Computed values

- Sr₃CaHf₄O₁₂ (No. 6): DFT-r2SCAN highest polar longitudinal frequency 808 cm-1
- Ca4Bi2Te (I-42d), at 600 K: r²SCAN+rVV10 frequency below which heat is carried (50%) 33 cm-1, frequency below which heat is carried (90%) 67 cm-1
- Al6C3N2 (R-3m), at 600 K: DFT-r2SCAN median free path (heat carriers) 16 nm, median speed (heat carriers) 5.1 km/s, median lifetime (heat carriers) 3.4 ps
- RbZn2(BO3)Br2 (R32): DFT-r2SCAN strongest infrared line 1257 cm-1, strongest infrared line's intensity 2830 km/mol, total infrared intensity 4143 km/mol, highest polar longitudinal frequency 1310 cm-1